First-principles data

DFT-PBE gives Zn2STe in P3m1 (sheared by +1.12% between the [1-100] and [11-20] axes) an average distance from each atom to its closest neighbor of 2.456 Å, a shortest Zn nearest-neighbour distance of 2.346 Å and a distance from Zn to its farthest first-shell neighbor of 2.660 Å.
DFT-PBE gives Pb2CuTeO6 in I4/m a maximum local spin moment of 0.719 μ_B.
vdW-DF2 predicts that ZnCu2O3 in P4/nmm (remark: doubtful: it includes the strain energy of another functional's geometry) has a heat of formation of -0.8 eV/atom.
DFT (LDA) predicts that Al3InGaN5 in R3m has a lowest Γ-point phonon frequency excluding acoustic modes (imaginary reported as negative) of 101.0 cm^-1.
DFT (LDA) gives 1T-TiSe2 (-0.75% isotropic strain within the (0001) plane) a lowest Γ-point phonon frequency excluding acoustic modes (imaginary reported as negative) of 144.2 cm^-1.
optB86b-vdW gives NaHF2 in R-3m (-3.6% uniaxial strain along [0001]) a lowest Γ-point phonon frequency excluding acoustic modes (imaginary reported as negative) of 162.8 cm^-1.
DFT-PBEsol gives TaNb2C3 in C2/m a mean atomic volume of 11 Å3/atom.
DFT-PBEsol gives CuAlTe2 in P3m1 (remark: without LO-TO splitting) a highest-frequency Γ mode without LO–TO splitting of 360 cm^-1.
MACE-MPA-0 (machine-learned potential) gives LuSi2 in P6/mmm (remark: without LO-TO splitting) a highest-frequency Γ mode without LO–TO splitting of 433 cm^-1.
DFT-PBE predicts that MnAu2 in I4/mmm (on the lattice of BeAu2) has a lowest Γ-point phonon frequency excluding acoustic modes (imaginary reported as negative) of 113.7 cm^-1.
MACE-MPA-0 (machine-learned potential) gives Lu2ScAlO6 in R-3 (R-3 ordering, 36% unlike pairs) a total energy with respect to the R-3 configuration with 73% unlike-atom pairs of 42.61 meV per atom.
DFT-PBE predicts that Nb3Mn2Al13 in Cmmm has a lattice parameter a of 3.824 Å, a lattice parameter b of 38.04 Å and a unit-cell edge length c of 3.801 Å.
DFT-r2SCAN predicts that CdCoTa2O7 in Ima2 has a maximum local spin moment of 2.710 μ_B.
DFT-PBEsol predicts that Pd2CoNiSn2Si2 in Pm has a mean bond length between the Sn site and its 8 nearest neighbours of 2.712 Å.
DFT (LDA) predicts that WMoS2Se2 in P-6m2 has a lowest Γ-point phonon frequency excluding acoustic modes (imaginary reported as negative) of 31.62 cm^-1.
DFT-r2SCAN predicts that AgMnO2 in P63/mmc has a mean atomic volume of 12 Å3/atom.